| Crystal | Space group | System | measured | Functional | Remark | Result |
|---|---|---|---|---|---|---|
| AgCu5Zn4 | P4/mmm | - | - | BLYP | doubtful | density of states within about 0.4 eV of the Fermi level 0.237 states/eV per atom |
| MgZn2O3 | P21/m | Li substituting for Mg, 1 in 4 | - | PBEsol | doubtful: the moment doesn't fit the electron count, so bands are partly filled on this k-mesh | net spin moment of the cell 0.774 μB; largest spin moment on one atom 0.070 μB |
| Au2CuIn | I4/mmm | (100) surface, 8.3 Å film | - | BEEF-vdW | doubtful: it includes the strain energy of another functional's geometry | surface energy 0.7 J/m2 |
| monoclinic Ca$_{2}$GaGeAs | P2$_{1}$/m, monoclinic | - | - | PET-OMAD-S (machine-learned potential) | - | formation energy -0.7 eV/atom |
| rutile germanium dioxide | - | vanadium-for-germanium substitution, 1/8 substitution | undoped GeO2 (rutile, P42/mnm): band gap = 4.68 eV | DD-r2SCANH | - | theoretical widest gap near the Fermi level 4.303 eV; theoretical gap between filled and empty levels 4.303 eV; net spin moment of the cell 1 μB; largest spin moment on one atom 1.005 μB |
| monoclinic PtPd$_{2}$Te$_{4}$Se$_{2}$ | Cm, monoclinic | chlorine-for-selenium substitution (next to 3 Pd), 1/6 substitution | - | LDA | doubtful: it includes the strain energy of another functional's geometry | substitution energy -0.5 eV |
| triclinic MgPb$_{7}$Se$_{8}$ | P$\bar{1}$, triclinic | neutral lead-on-selenium antisite (site 3 of 4), vs. pure elements, 32 atoms/cell | - | r2SCAN | - | formation energy 3.3 eV |
| triclinic Ge$_{8}$Ru$_{2}$AsP$_{7}$ | P1, triclinic | dopant pair: middle | - | PBEsol | doubtful: the reference from which the result counts may be unsound | interaction energy of the pair (negative for attraction) 0.048 eV |
| rhombohedral CoGe (cobalt monogermanide) | R$\bar{3}$m, rhombohedral | - | - | r2SCAN | - | bulk modulus 176 GPa |
| A15 Ta$_{3}$Sn | - | cadmium-for-tantalum substitution, 1/24 substitution | - | HSE06 | - | substitution energy 1.1 eV |
| 2H-aluminum nitride | - | iridium-for-aluminum substitution, 1/24 substitution | - | LDA | doubtful: differences from other cells or methods may come from unequal k-meshes, smearings or other settings | largest spin moment on one atom 1.043 μB |
| tetragonal ZrAu$_{4}$ | I4/mmm, tetragonal | - | - | PET-OMAD-S (machine-learned potential) | - | shear modulus (Hill average) 29.68 GPa; Young's modulus (Hill average) 83.68 GPa; Poisson's ratio (Hill average) 0.410 |
| tetragonal Sc$_{2}$SiO$_{5}$ (scandium oxyorthosilicate) | I4$_{1}$/amd, tetragonal | - | - | rigid-ion Morse (force field) | - | shear modulus (Hill average) 102.6 GPa; Young's modulus (Hill average) 260.4 GPa; elastic constant C11 353.9 GPa; elastic constant C12 124.5 GPa; elastic constant C13 125.3 GPa; elastic constant C33 254.8 GPa |
| CaMnRhP2 | I-4m2 | (100) surface, 7.9 Å film | - | LDA | doubtful | net magnetic moment 0.1 μB/atom |
| cubic SnO$_{2}$ (tin dioxide) | Fd$\bar{3}$m, cubic | - | SnO2 (P42/mnm): band gap = 3.5 eV (approximate) | LDA | - | theoretical smallest direct gap 2.078 eV |
| Al2GeSe | I-42d | S substituting for Se, 1 in 10 | - | PBE0 | - | theoretical widest gap near the Fermi level 2.458 eV; theoretical gap between filled and empty levels 2.458 eV |